one Nb atom on free-standing monolayer 1H-WSe2 with two Se vacancies, one in each face and as close as they can be, where it lands by r²SCAN+rVV10 => Bader charge of Nb 0.78 e, Hirshfeld moment of Nb 0.11 μB, net spin moment 1 μB, shortest Nb-W distance 2.53 Å, shortest Nb-Se distance 2.87 Å
Ta in Im3̄m, Nb substituting for Ta at the (112) coherent twin boundary, after shear displacement parallel to the boundary plane, starting from the ideal structure by DFT-r2SCAN => Bader charge of Nb (on the site nearest the fault plane) 0.19 e, distance from Nb to its nearest atom (on the site nearest the fault plane) 2.803 Å, Bader charge of Nb (far from the fault) 0.15 e, distance from Nb to its nearest atom (far from the fault) 2.852 Å, relaxation volume (far from the fault) 0.0 Å³
single niobium adatom on suspended monolayer GaSe without defects, at the relaxed adatom position by r²SCAN+rVV10 => Bader charge of Nb 0.57 e, Hirshfeld moment of Nb 3.73 μB, net spin moment 5 μB, shortest Nb-Se distance 2.64 Å